{"compound": "Mn3FeCo2Ni6", "space_group": "No. 25", "system": "under biaxial strain of +1% in the (001) plane", "method": "PBEsol", "longest distance from Co to its first shell of neighbours [Å]": 2.509, "strain normal to the (001) plane [%]": -0.468}